Computed values

When La2TiVO6 in P21/c is calculated with r²SCAN+U, the formation energy is -3.5 eV per atom.

When LaMg3Pd2 in P6/mmm is calculated with r2SCAN meta-GGA, the formation energy is -0.6 eV per atom.